1. NaCl-type RbI: revPBE+D3 TO phonon at Γ 74.1 cm⁻¹ [experiment: zone-centre TO phonon = 77 cm⁻¹]
2. cubic CdO (Fm-3m): DFT-r2SCAN (remark: from a repeat of the vibrations alone) TO phonon at Γ 263 cm⁻¹ [experiment: zone-centre TO phonon = 32.5 meV]
3. zircon-type YbPO4: r2SCAN+rVV10 (remark: the highest polar mode's) TO phonon at Γ 1063 cm⁻¹
4. rock-salt CaO: HSEsol TO phonon at Γ 291 cm⁻¹ [experiment: zone-centre TO phonon = 295 cm⁻¹]